Calculated properties

| formula | symmetry | theory | imaginary dielectric function ε2 (interband only) at 0.5 eV | imaginary dielectric function ε2 (interband only) at 0.75 eV | imaginary dielectric function ε2 (interband only) at 1 eV | imaginary dielectric function ε2 (interband only) at 1.25 eV | imaginary dielectric function ε2 (interband only) at 1.5 eV | imaginary dielectric function ε2 (interband only) at 2 eV |
|---|---|---|---|---|---|---|---|---|
| Sc₄InSiN₂ | #187 | DFT (r2SCAN) | 25 | 17 | 26 | 40 | 20 | 12 |